Simulation summary

PBEsol ΔSCF on r²SCAN geometries predicts that interstitial N in α-quartz SiO2 (space group P3221) (charge -1, atom: N with 1 O at 1.46 Å and 2 Si at 1.70 Å, part of the defect) (remark: such values missed their lab check) has a ΔEB(N 1s) relative to N_O (q = -1) of 3.40 eV.

DFT-LDA predicts that HfO2 (polar orthorhombic, No. 29) doped with Ga and Ta on 12.5% and 12.5% of the cation sites respectively (σ = 0, Hf24Ga4Ta4O64 SQS (one configuration), monodomain, direction 1 = longest axis, direction 3 = +P defined from the fluorite structure) (remark: not checked against measurements) has an elastic stiffness constant C44 of 80 GPa, an elastic stiffness constant C55 of 79 GPa and an elastic stiffness constant C66 of 117 GPa.

DD-PBE0 on HSE06 geometries predicts that As on N's site in wurtzite AlN (space group P63mc) (charge +2, spin 1, about Cs symmetry, nucleus: As with 4 Al at 2.31 to 2.49 Å, part of the defect and with the most spin) has an arsenic-75 quadrupolar coupling constant CQ of -295 MHz and a local spin population from Voronoi analysis of 0.966 electrons.

ωB97X-D3(BJ) predicts that the transition state for gas-phase ligand exchange between RhCl(CO)2 and AlH3 to give RhH(CO)2 and AlH2Cl (singlet pathway, elementary step 2 of 2) has a distance between the Rh and Cl atoms whose bond is broken in the reaction of 2.59 Å, a Mayer bond index of the Rh-Cl bond that the reaction cleaves of 0.33, a distance between the Al and H atoms whose bond is broken in the reaction of 1.82 Å, a Mayer bond index of the Al-H bond that the reaction cleaves of 0.40, a d(Rh–H) for the bond formed by the reaction of 1.69 Å and a bond order (Mayer) of the Rh–H bond formed on going from reactants to products of 0.47.